Formula  Case  Theory  Remark  Pressure coefficient of the transition level's height above the valence band (+1/0) [meV/GPa]  Pressure coefficient of the transition level's depth below the conduction band (+1/0) [meV/GPa]
rhombohedral lanthanum aluminium oxide  point defect Ca_{La}, minimum-energy configuration at every charge state  DD-r²SCAN  rough, as the host's stress is far from linear; not checked against measurements  -4  -4